Calculated properties

| Crystal | System | Theory | Result |
|---|---|---|---|
| gaseous AlHF2 | name: difluorohydridoaluminium | ωB97X-D3(BJ) | q_Hirshfeld(Al) 0.72 e; q_Hirshfeld(H) -0.13 e; Hirshfeld (stockholder) charge of each F atom -0.30 e |
| gaseous AlH2(NMe2)⁺ | doublet, cation of: (dimethylamido)dihydridoaluminium | ωB97X-D3(BJ) | q_Hirshfeld(Al) 0.72 e; stockholder (Hirshfeld) charge on each H atom attached solely to the central Al -0.11 e; net Hirshfeld charge on the dimethylamide ligand 0.50 e; Hirshfeld ρ_s(Al) 0.05; Hirshfeld spin population per terminal H on the central Al 0; Hirshfeld spin density on the NMe2 ligand 0.95 |
| gaseous AlMe2(SH) | name: dimethyl(sulfanyl)aluminium | ωB97X-D3(BJ) | q_Hirshfeld(Al) 0.54 e; Hirshfeld charge q(CH3) of each methyl ligand -0.18 e; SH group Hirshfeld charge -0.18 e |
| gaseous AlH2(NEtMe2)⁻ | singlet, anion of: (ethyldimethylamine)dihydridoaluminium | ωB97X-D3(BJ) | q_Hirshfeld(Al) -0.41 e; stockholder (Hirshfeld) charge on each H atom attached solely to the central Al -0.26 e; Hirshfeld charge on the ethyldimethylamine ligand -0.07 e |